formula, case, functional, remark, decadic logarithm of the forward rate coefficient in s⁻¹ at 200 °C, decadic logarithm of the forward rate coefficient in s⁻¹ at 300 °C, decadic logarithm of the forward rate coefficient in s⁻¹ at 400 °C
H2* → 2 H* on F-precovered Ir(111) (7.8 F/nm²), 1.03 nm² cell, harmonic transition-state theory on r²SCAN+rVV10//rev-vdW-DF2, the same calculation in rev-vdW-DF2 missed its lab check on clean surfaces' barriers; an adsorbed state may be short-lived, 13.0, 13.1, 13.1